Computed values

r2SCAN ΔSCF on r2SCAN+rVV10 geometries predicts that a Cl atom (in Cl5Si2; bonded to Si; accepting an H bond from O; one of 4 alike) of the adsorbed product of the step O-H* + Si2Cl6 → O-Si(SiCl3)Cl2* + HCl (SiCl3 = trichlorosilyl) on hydroxylated hexagonal La2O3(0001), with 10.0 OH per nm² (coverage 0.83 per nm²) (remark: not checked against measurements; one of several forms of this termination; the surface is metastable, as it has a lower form; the product may have lower forms; a little less sure, as it converged slowly) has a chemical shift ΔE_b of the chlorine 2p3/2 binding energy relative to chlorine bonded to silicon in Si2Cl6 vapour of -3.35 eV and an electronic relaxation part of the chlorine 2p3/2 XPS shift, referenced to Cl attached to Si in Si2Cl6 vapour of -1.05 eV.

r2SCAN molecular dynamics gives the recoil ejection of SO2 from the surface of monolayer of MoS2, then modified (S replaced by 2 O: 5.7 per nm²) (one trajectory at 0 K in a 1.40 nm² cell, SO2 recoiling as a unit along the outward normal with 1.678 eV, with 2 S-O bonds to the surface and S 0.71 Å under the highest atom, departing fragment: kicked atoms with clinging ligands, less any broken away) (remark: may be off, as the trajectory didn't conserve energy well) a largest surface-ward force on the departing fragment of 4.37 eV/Å and a rise of the leaving fragment at the point of greatest force pulling it back of 0.28 angstrom.

r2SCAN molecular dynamics gives the recoil ejection of HF from the surface of initially bare Ge(100), with buckled dimers (p(2×2)), then modified (added HF: 6.3 per nm²) (kick along the outward normal to the group HF as a whole, which has no covalent bonds to the surface and whose F is outermost, 1.28 nm² cell at 0 K, one trajectory after a recoil of 1.415 eV) (remark: may be off, as the trajectory didn't conserve energy well) a Δz(HF, t = 136.3 fs) of 3.53 angstrom, a Δz(HF, t = 163.3 fs) of 4.02 angstrom and a Δz(HF, t = 191.8 fs) of 4.52 angstrom.

rev-vdW-DF2//r2SCAN+rVV10 predicts that adsorbed dimethylamine on an adsorbate-free GaSb(110) surface (not dissociated, surface concentration 0.63E14 cm-2) (remark: the same calculation in r2SCAN+rVV10 missed its lab check) has a binding energy to the surface (negative if bound) of -1.18 eV.

PBEsol on HSE06 geometries predicts that a complex of an iron-on-gallium substitution and a boron-on-gallium substitution in hexagonal GaN (charge 0, spin 5/2, about C1 symmetry, nucleus: Ga with 4 N at 1.94 to 1.95 Å, 3.17 Å from the atom with the most spin) (remark: the isotropic part lacks core polarization) has a Fermi contact term for ⁶⁹Ga of 9.93 MHz and a Ga-69 dipolar hyperfine constant A_dip (A∥ = A_iso + 2A_dip) of 1.33 MHz.

binary-encounter-Bethe (BEB) theory on G0W0 levels//ωB97X-D3(BJ) predicts that gaseous SiHEt2 (name: diethylhydridosilicon) (remark: not checked against measurements) has a rate coefficient for ionization by electron impact (Maxwell–Boltzmann distribution, k_BT_e = 2 eV) of 6e-16 m³/s, a rate coefficient for ionization by electron impact (Maxwell–Boltzmann distribution, k_BT_e = 3 eV) of 4.1e-15 m³/s, a rate coefficient for ionization by electron impact (Maxwell–Boltzmann distribution, k_BT_e = 5 eV) of 2.5e-14 m³/s and a rate coefficient for ionization by electron impact (Maxwell–Boltzmann distribution, k_BT_e = 10 eV) of 1.2e-13 m³/s.

r²SCAN predicts that a Zn atom (bonded to 4 O at 1.89 to 2.06 Å) in amorphous InGaZnO_x (In/Ga/Zn molar ratio 2/1/2) (defect-free quenched configuration #5) (remark: such values missed their lab check; a learned potential made the glass) has a C_Q(⁶⁷Zn) of -24.4 MHz and a η (EFG) of 0.47.

PBE0-D3(BJ)//ωB97X-D3(BJ) gives the gas-phase dissociative ionization e⁻ + Hf(SiCl3)(NMe2)3 → Hf(NMe2)3 + SiCl3⁺ + 2 e⁻ (remark: not checked against measurements) a thermodynamic energy threshold E_thr at 0 K of 11.45 eV.